At the r2SCAN level, a Hg atom occupying an Al lattice site (Hg_Al) in W6IrAl (space group #200) (1 out of 4) shows an average DOS within approximately ±0.4 eV of the Fermi level of 0.726 states/eV per atom.

At the rVV10 level, P substituting for S (site 4 of 5) in ZrMo3S5Te3 (space group P3m1) (1 in 20) shows an average DOS within approximately ±0.4 eV of the Fermi level of 0.309 states/eV per atom, a M_tot per cell of 0.000 μ_B and a highest spin moment of any atom of 0.000 μ_B.

According to PBEsol, In4N2PAs (space group #160) has an average DOS within approximately ±0.4 eV of the Fermi level of 0.112 states/eV per atom.

At the r2SCAN+rVV10 level, Sc3AsS (space group #11) shows an average DOS within approximately ±0.4 eV of the Fermi level of 0.604 states/eV per atom.